DFT results

## interstitial C at the coincidence interface of Si-terminated CoSi2(111) with β-Si3N4(0001), one solute atom per 0.49 nm², matched at 4:1 surface cells, rotated by 0°, Si3N4 strained by -1.2% and -1.2%
DFT-r2SCAN results
remark: not checked against measurements; an idealized interface, with no sites tried inside the Si3N4; it's nearly two separate defects in one place; depends on the coverage, as the cell is narrow; the fracture surfaces are metastable
free-surface segregation energy from its most stable form, which pushes one Co off its site into an interstice, in bulk CoSi2 (negative if bound) (solute on the CoSi2 fracture surface): -0.61 eV

## wurtzite GaN (P63mc), Al on Ga's site next to Mn on Ga's site, charge +1, spin 3/2, about C1 symmetry, nucleus: Mn with 4 N at 1.87 to 1.93 Å, part of the defect and with the most spin
PBEsol on HSE06 geometries results
remark: transition-metal guests' couplings missed their lab check; the orbital term is left out, and may be large
isotropic hyperfine constant a of ⁵⁵Mn: -85.4 MHz
⁵⁵Mn anisotropic hyperfine coupling b (A∥ = a + 2b): -27.3 MHz

## amorphous In-Ga oxide (In:Ga = 3:1), H atom (of a hydroxyl; nearest O at 0.991 and 1.74 Å; its O has In at 2.14 Å (which has 6 O), In at 2.16 Å (5 O)) at interstitial H (charge -1; as a hydroxyl; nearest metals Ga at 2.4 Å, In at 2.4 Å, In at 2.5 Å, In at 2.7 Å and In at 3.5 Å)
DFT-r2SCAN results
remark: such values missed their lab check, which had only other elements; a learned potential made the glass; metals trap two of the electrons, and in HSE06 such forms are almost never as stable as charge +1; includes a lasting rearrangement of the glass
²H quadrupolar coupling constant (C_Q): 0.214 MHz
quadrupolar asymmetry parameter η_Q: 0.09

## hydroxylated monoclinic HfO2(001), with 7.6 bridging OH per nm², C atom (bonded to 3 H and O) of intact adsorbed MeOH, coverage 0.95 per nm²
HSE06 ΔSCF on r2SCAN+rVV10 geometries results
remark: its lab check passed, but had no case like this
C 1s binding energy (referenced to the vacuum level of the adsorbate-free surface, calibrated to one measured line): 292.22 eV

## bare cubic TaN(100), distorted, C atom (bonded to 2 H, N and C; one of 4 alike) of intact adsorbed Hf(NEtMe)4, coverage 0.65 per nm²
PBEsol ΔSCF on r2SCAN+rVV10 geometries results
remark: not checked against measurements; the thin slab distorts; the surface is metastable, as it has a lower form; the slab is probably too thin, so it may be 0.4 eV off; the hole is probably overscreened in this small cell
core-level C 1s binding-energy shift (relative to C bonded to 2 H, N and C in gaseous Hf(NEtMe)4, after adding the adsorbate-free surface's work function): -0.91 eV

## hydroxylated m-ZrO₂(1̄11) slab with 4.5 bridge-bonded OH per nm² of surface, O atom (bonded to S, and to Zr of the surface) of intact adsorbed MeSO3H, surface coverage 0.75 nm⁻²
r2SCAN+rVV10 results
remark: at best metastable, as a reacted form is lower; a bond of the surface opens
O–S bond length: 1.48 Å
r(O_ads–Zr_surf): 2.27 Å
vertical offset Δz from the highest non-H atom of the pre-adsorption surface: 1.0 Å

## 4H-SiC (P6₃mc, hexagonal), Y-on-Si substitution (YSi), 4H, site Si_k, charge 0, 2S = 1, n_def = 1 × 10²⁰ cm⁻³
r2SCAN + T-matrix and Boltzmann transport results
remark: this method missed its lab check; leaves out scattering by the defect's spin or reorientation; rough, as its electronic state depends on the k-points
mean phonon relaxation rate due to defect scattering at 2 THz: 3.3 ns⁻¹
mean phonon relaxation rate due to defect scattering at 3 THz: 400 ns⁻¹
mean phonon relaxation rate due to defect scattering at 4 THz: 320 ns⁻¹
mean phonon relaxation rate due to defect scattering at 6 THz: 77 ns⁻¹
mean phonon relaxation rate due to defect scattering at 8 THz: 92 ns⁻¹
mean phonon relaxation rate due to defect scattering at 12 THz: 100 ns⁻¹

## a-InZnO (In:Zn = 5:1), O atom (bonded to 3 In and 1 Zn at 2.05 to 2.28 Å), defect-free quenched configuration #6
r2SCAN with semicore states results
remark: such values missed their lab check; a learned potential made the glass
nuclear quadrupole coupling constant C_Q of ¹⁷O: 2.48 MHz

## beta-Si3N4 (P63/m), Ge on Si's site next to Si on N's site, charge +2, spin 1/2, on the N site with 3 Si at a mean 1.74 Å, about Cs symmetry, nucleus: Si with 4 N at 1.73 to 1.74 Å, 4.81 Å from the atom with the most spin, mean of 2 alike
DFT-HSE06 results
remark: the isotropic part lacks core polarization
Si-29 contact hyperfine constant: -15.0 MHz
²⁹Si anisotropic hyperfine parameter b (with A∥ = a + 2b): -1.35 MHz

## surface step AlH₃I* + Cu* → AlH₂I* + CuH* on the Al/Cu-terminated (001) surface of η2-CuAl, indexed with axes b < c < a
rev-vdW-DF2 results
remark: this method puts whole depositions too far uphill
energy of reaction with all species adsorbed separately: -0.29 eV

## Ni solute at the bcc Mo Σ5 (001) twist grain boundary, substituted for the most compressed Mo atom, one solute atom per 0.99 nm² of grain boundary
DFT-r2SCAN results
remark: this method missed its lab check
segregation energy ΔE_seg from a bulk Mo substitutional site (negative if bound): -0.91 eV

## the reaction RuCl2(CO)3* → RuCl(CO)3* + Cl* on Ru(0001) precovered with 13.8 Al per nm², 1.02 nm² cell
optB88-vdW//rev-vdW-DF2 results
remark: the same calculation in rev-vdW-DF2 missed its lab check on clean surfaces' barriers; an adsorbed state may be short-lived; it may split as it lands
activation energy from the adsorbed reactant: 0.11 eV

## Ge–Si oxidation reaction between ClO⁻ and the GeH(SiH₃)(OH)–SiH₃ molecular cluster model of SiGe in aqueous solution, extra explicit H2O: 3, etchant: 1 mol/L, reaction type: multistep oxidation
PBE0-D3(BJ)/SMD//B3LYP-D4 results
remark: this method missed its lab check; the change with temperature is unreliable; only the oxidant's O transfer was searched, and its Cl transfer may be much faster; ωB97M-V's barriers for Ge and SiGe are far above those from measured etch rates
log10 of the Eyring rate constant per bond (s⁻¹) at 80 °C and 1 M etchant: 5.0

## a-InGaO (In:Ga = 1:2), Ga atom (with a share of the trapped electrons; neighbours O at 1.92, 1.94, 2.00 and 2.04 Å; nearest metal Ga at 2.49 Å; 3.25 Å from the defect) at interstitial H (charge -1; as a hydroxyl; nearest metals Ga at 2.4 Å, In at 2.6 Å, Ga at 2.7 Å, Ga at 2.8 Å and Ga at 3.1 Å)
r2SCAN ΔSCF results
remark: not checked against measurements; a learned potential made the glass; metals trap two of the electrons, and in HSE06 such forms are almost never as stable as charge +1; includes a lasting rearrangement of the glass; without the cell's charged background, about 0.2 eV higher per unit of positive charge
Ga 2p core-level shift (CLS) from the mean Ga binding energy in the pristine film: -0.25 eV

## product complex of the gas-phase ligand exchange Ni(Me-amd)2 + AlH3 → NiH(Me-amd) + AlH2(Me-amd), singlet; Me-amd: N,N'-dimethylacetamidinate
ωB97M-V//ωB97X-D3(BJ) results
remark: not checked against measurements; spin-contaminated
enthalpy at 298 K with respect to the infinitely separated reactants: -231.5 kJ mol⁻¹

## Ti(CH₃)Cl₃ + SiH₂Cl₂ → Ti(SiHCl₂)Cl₃ + CH₄ (silylation, gas phase)
transition-state theory with Eckart tunneling on r2SCAN-D4//ωB97X-D3(BJ) results
remark: not checked against measurements
log10 k at 100 °C (high-pressure limit, k in cm³ molecule⁻¹ s⁻¹): -28.9
log10 k at 200 °C (high-pressure limit, k in cm³ molecule⁻¹ s⁻¹): -26.1
log10 k at 300 °C (high-pressure limit, k in cm³ molecule⁻¹ s⁻¹): -24.2
log10 k at 400 °C (high-pressure limit, k in cm³ molecule⁻¹ s⁻¹): -22.9

## HfN (Fm-3m), P migration by the interstitial mechanism, at rest P takes a site of N and pushes that atom out
DFT-r2SCAN results
remark: not checked against measurements; the small cell strains the interstitial, raising its energy; the small cell strains the saddle, raising its energy
migration energy for three-dimensional diffusion excluding zero-point energy: 3.21 eV
ZPE-corrected migration barrier for 3D diffusion: 3.18 eV

## O vacancy with added NH near the interface of SiO2 on Si0.75Ge0.25(001) strained to Si, within Si₀.₇₅Ge₀.₂₅, 0.3 Å from interface no. 1
DFT-HSE06 results
remark: one site in one model
total spin magnetic moment (q = 0): 0.00 μ_B

## polar orthorhombic (Pca21) Hf0.25Zr0.75O2 with Sr on 3.12% of the cation sites and compensating vacancies on 1.56% of the O sites, stress-free, one quasi-random Zr24Hf7SrO63 cell, uniform polarization reversal through the tetragonal structure
r2SCAN+rVV10 results
remark: not checked against measurements
ferroelectric switching barrier: 45.2 meV per formula unit
energy of the switched state relative to the initial state, with the dopant sites unchanged: 28.4 meV per formula unit
spontaneous polarisation along c, taken as half the switched charge: 48.3 μC/cm²

## MgZnO₂ in space group Pmc2₁ with 3.12% Mo substitution on the Mg sublattice, 6.6×10²⁰ cm⁻³, ordered alloy, periodic array of neutral dopants, at the undoped r2SCAN lattice, site symmetry 1, no spin-orbit coupling
LAK on r2SCAN geometries results
remark: the same calculation in HSE06 missed its lab check; another form is close in energy, and other methods may prefer it
m*_opt along a (rigid-band model of the undoped host at the same electron density): 0.432 m_0
Drude optical mass parallel to b for the undoped host bands rigidly filled with the same number of conduction electrons: 0.449 m_0
rigid-band optical mass m*_opt along c of the undoped crystal at matched electron density: 0.442 m_0

## interstitial O near the interface of amorphous HfO2 on amorphous Al2O3, 0.9 Å into the amorphous Al2O3 from interface 2, bonded to 2 O at charge +2, bonded to 2 Al + 2 Hf at charge -2
DFT-HSE06 results
remark: one site in one model; a metastable level; its depth differs with its charge; this method missed its lab check; includes rebonding
configuration-coordinate difference ΔQ between the +2 and +1 charge states: 8.7 amu^½ Å

## Sr/Nb co-substituted HfO₂ (monoclinic, P21/c) with cation fractions of 6.25% and 12.5%, respectively, cell and ions relaxed to zero stress, single Hf₂₆Nb₄Sr₂O₆₄ SQS cell
DFT-PBEsol results
remark: not checked against measurements
shortest axis of the pseudocubic unit cell: 5.119 Å
intermediate pseudocubic lattice parameter: 5.194 Å
longest edge of the pseudocubic cell: 5.271 Å

## In-Ga-Zn oxide (amorphous, 1:4:1 metal atomic ratio), In atom (with a share of the trapped electrons; neighbours O at 2.25, 2.30, 2.35 and 2.44 Å; nearest metal Zn at 3.21 Å; 2.29 Å from the defect) at an O vacancy (charge 0; the missing O was bonded to 1 In, 1 Ga and 1 Zn; nearest metals In at 2.3 Å, Zn at 2.3 Å, Ga at 2.6 Å, Ga at 2.6 Å and Zn at 3.2 Å)
HSE06 ΔSCF on r2SCAN geometries results
remark: not checked against measurements; a learned potential made the glass; it may ionize in a larger cell; includes a lasting rearrangement of the glass
In 3d core-level shift (CLS) from the mean In binding energy in the pristine film: -1.38 eV

## amorphous SiO₂ with 4.1 OH/nm², band of the Si-O stretch of OH bonded to Si (2 modes per cell) at the reacting site before the step O-H* + (O)2Hf(NEtMe)2* → (O)3Hf(NEtMe)* + HNEtMe (earlier: Hf(NEtMe)4 binds at O-H and loses NEtMe as HNEtMe, then the grafted group loses NEtMe as HNEtMe to another O-H), 1.5 nm² per periodic cell
r2SCAN+rVV10 results
remark: one small patch, and a learned potential made the glass
d_avg of the bonds involved in the stretching mode: 1.600 Å
interatomic force constant along the bond axis, from the Cartesian Hessian: 31.1 eV/Å²
fraction of the band's vibrational character from the assigned motion: 31 %